Calculated properties

With r2SCAN with HSE06's shift, we obtain for Ge15S77Te8 glass (remark: a learned potential made the glass; this method failed a lab check: Tauc gap, between like materials) a calculated Tauc band gap of 2.00 eV.

With r2SCAN with HSE06's shift, we obtain for 73.4HfO2-26.6Al2O3 glass (mol%) (remark: a learned potential made the glass) a calculated Tauc band gap of 5.73 eV and a refractive index (633 nm) of 1.969.

With r2SCAN with HSE06's shift, we obtain for 72Nb2O5-28Ta2O5 glass (mol%) (remark: a learned potential made the glass) a calculated Tauc band gap of 4.26 eV.

With r2SCAN with HSE06's shift, we obtain for Ge16Se73Te11 glass (remark: a learned potential made the glass; this method failed a lab check: Tauc gap, between like materials) a calculated Tauc band gap of 1.41 eV.

With r2SCAN with HSE06's shift, we obtain for Sb21Ge19Te60 glass (remark: a learned potential made the glass; this method failed a lab check: Tauc gap, between like materials) a calculated Tauc band gap of 0.663 eV.

With r2SCAN with HSE06's shift, we obtain for Al0.37La0.33Hf0.3O0.708N0.628 glass (remark: a learned potential made the glass) a calculated Tauc band gap of 3.51 eV and a refractive index (633 nm) of 2.232.

With r2SCAN with HSE06's shift, we obtain for Zr0.6Hf0.4O1.405N0.396 glass (remark: a learned potential made the glass) a calculated Tauc band gap of 3.61 eV and a refractive index (633 nm) of 2.362.

Calculations on 35.1Al2O3-36.5SiO2-14.9TiO2-13.5HfO2 glass (mol%) with r2SCAN with HSE06's shift (remark: a learned potential made the glass) yield a calculated Tauc band gap of 4.37 eV and a refractive index (633 nm) of 1.729.

With r2SCAN with HSE06's shift, we obtain for 12GeO2·88TeO2 glass (remark: a learned potential made the glass) a calculated Tauc band gap of 3.69 eV and a refractive index (633 nm) of 2.145.

Calculations on Hf0.62La0.22Zr0.16O0.849N0.694 glass with r2SCAN with HSE06's shift (remark: a learned potential made the glass) yield a calculated Tauc band gap of 3.23 eV and a refractive index (633 nm) of 2.430.

With r2SCAN with HSE06's shift, we obtain for Al0.77Hf0.23O1.135N0.32 glass (remark: a learned potential made the glass) a calculated Tauc band gap of 4.47 eV and a refractive index (633 nm) of 1.896.

Calculations on 76.5HfO2-18.5La2O3-4.9Ta2O5 glass (mol%) with r2SCAN with HSE06's shift (remark: a learned potential made the glass) yield a calculated Tauc band gap of 5.29 eV and a refractive index (633 nm) of 2.069.

With r2SCAN with HSE06's shift, we obtain for amorphous Si35Hf34La31 oxynitride with 29% N (remark: a learned potential made the glass) a calculated Tauc band gap of 4.04 eV and a refractive index (633 nm) of 2.078.

With r2SCAN with HSE06's shift, we obtain for Si0.58Ca0.28Zr0.14O1.126N0.396 glass (remark: a learned potential made the glass) a calculated Tauc band gap of 4.40 eV and a refractive index (633 nm) of 1.817.

Calculations on Ge45S55 glass with r2SCAN with HSE06's shift (remark: a learned potential made the glass; this method failed a lab check: Tauc gap, between like materials) yield a calculated Tauc band gap of 1.33 eV.

Calculations on B0.63Ca0.37O0.892N0.282 glass with r2SCAN with HSE06's shift (remark: a learned potential made the glass) yield a calculated Tauc band gap of 4.91 eV and a refractive index (633 nm) of 1.724.